Calculated properties

RhBiSb (space group P21/c), (001) surface by DFT-r2SCAN -> work function Φ 4.46 eV
triclinic As2C15O15W3 (space group P-1, triclinic) by r2SCAN+rVV10 -> ρ_calc 3.30 g/cc, E_hull (compound itself excluded from the hull) 515 meV atom⁻¹, cohesive energy 6.07 eV per atom
cubic barium indium tantalate (space group Fm-3m, cubic), interstitial hydrogen (H_i) by DFT-r2SCAN -> interstitial hydrogen binding energy -2.99 eV, relaxation volume of one H interstitial 6.7 Å³
rhombohedral Ag2NiO2 (space group R-3m, rhombohedral) by r2SCAN+U -> ρ_calc 8.55 g/cc, E_hull (compound itself excluded from the hull) 32 meV atom⁻¹, DOS at the Fermi level 0.29 per eV per atom
tetragonal Nb5Te2Tl2 (space group P4/mmm, tetragonal) by DFT-PBEsol -> shear modulus 26 GPa, elastic modulus 69 GPa
tetragonal AlGa2Ta (space group I4/mmm, tetragonal) by DFT-r2SCAN -> ρ_calc 9.33 g/cc, E_hull (compound itself excluded from the hull) 66 meV atom⁻¹, cohesive energy 4.53 eV per atom, DOS at the Fermi level 0.15 per eV per atom
monoclinic Cd14GeSe16 (space group Cm, monoclinic), interstitial copper (Cu_i) by r2SCAN+rVV10 -> relaxation volume of one Cu interstitial 18.4 Å³, Δμ_tot of the cell upon incorporation of a single Cu atom 0.87 μ_B
BaBe2(PO4)2 (space group P-3) by DFT-r2SCAN -> computed Eg^dir 6.15 eV